Calculated properties

Task: estimate the GGA-PBEsol result for Hf solute at the Σ13 (510)/[001] symmetrical tilt grain boundary of bcc Mo (one solute per 0.76 nm² of boundary area) (remark: only its sign in r2SCAN was checked against measurements).
Answer: Rice-Wang embrittlement energy per solute atom, signed negative for embrittlers and positive for cohesion enhancers, solute at its lowest-energy site on either fracture surface 0.14 eV